According to PBEsol ΔSCF on HSE06 geometries, a Ge atom (bonded to 3 Si at 2.40 to 2.66 Å and 1 Ge at 2.45 Å; 2.1 Å from the defect's centre; 6.6 Å into the Si0.5Ge0.5 from the interface) at a Ge vacancy (charge -2; 7.8 Å into the Si0.5Ge0.5 from the interface) in a stack of Si0.5Ge0.5 biaxially strained to match the underlying Si(001) substrate (remark: atoms' shifts narrowly missed their lab check; one small model of the interface) has a core-level Ge 2p binding-energy shift (relative to the same atom without the defect) of -0.75 eV, an initial-state part of the Ge 2p shift (relative to the same atom without the defect) of -0.67 eV and a final-state (screening) part of the Ge 2p shift (relative to the same atom without the defect) of -0.08 eV. At the HSE06 ΔSCF on r2SCAN geometries level, a defect pair of lithium in an interstitial position and a germanium-on-silicon substitution in alpha-quartz SiO2 (charge -1, atom: Ge with 3 O at 1.86 to 1.94 Å, part of the defect) (remark: such values missed their lab check) shows a core-level Ge 2p binding-energy shift (relative to Ge on Si's site at charge 0) of -3.11 eV. According to HSE06 ΔSCF, a Ge atom (bonded to 1 F at 1.77 Å, 1 O at 1.89 Å and 2 Ge at 2.45 to 2.54 Å; bonded to the added F; 0.1 Å into the amorphous Al2O3 from the interface) at a Ge dangling bond (backed by three Ge) with added F (charge 0; 0.4 Å into the amorphous Al2O3 from the interface) in a stack of Al2O3/Ge(001) stack (remark: atoms' shifts narrowly missed their lab check; one small model of the interface; the defect has rebonded away from its first site; includes this model's interface dipole) has a core-level Ge 2p binding-energy shift (relative to the mean line inside the Ge without the defect) of 0.68 eV. According to r2SCAN ΔSCF on HSE06 geometries, a Ge atom (bonded to 3 Si at 2.40 to 2.48 Å; 2.0 Å from the defect's centre; 7.4 Å into the Si0.75Ge0.25 from the Si0.75Ge0.25/SiO2 interface at the channel's lower face) at a Si vacancy (charge -1; spin moment 1 μB; 7.3 Å into the Si0.75Ge0.25 from the Si0.75Ge0.25/SiO2 interface at the channel's upper face) in a stack of HfO2/SiO2 gate stack on Si0.75Ge0.25(001) biaxially strained to Si (remark: atoms' shifts narrowly missed their lab check; one small model of the interface; the alloy is an ordered stand-in; the mean of any spin-split line) has a core-level Ge 2p binding-energy shift (relative to the same atom without the defect) of -0.96 eV.